Calculated properties

α-Al$_2$O$_3$, Ca incorporated on the Al sublattice, total spin moment of 1 μB in the 0 charge state and 0 μB in the -1 charge state by HISS (remark: such values missed their lab check) -> photon energy of vertical emission on electron capture at charge 0, if radiative 6.14 eV, vertical photoionization energy for electron emission from charge state -1 9.43 eV, vertical photoionization energy for hole emission from charge state 0 3.31 eV
monoclinic HfO$_2$ (P2$_1$/c), N interstitial, total spin moment of 1 μB in the -2 charge state and 0 μB in the -3 charge state by DD-r2SCAN (remark: one charge is never the lowest (negative U); the same atoms are lower as another defect; the host also self-traps holes; such values missed their lab check) -> vertical PL energy, valence band hole captured by the defect at q = -3 1.71 eV, vertical photoionization energy for hole emission from charge state -2 5.48 eV